gaseous MnI(CO)4⁻, doublet, anion of: tetracarbonyliodomanganese
functional: ωB97X-D3(BJ)
largest carbon–manganese–iodine bond angle: 131 degrees